Formula	Symmetry	Case	Theory	Lowest zone-centre optic mode frequency (negative when imaginary) [cm⁻¹]
Sn3S5Se	P31m	+1.5% (0001) biaxial strain	rVV10	61.45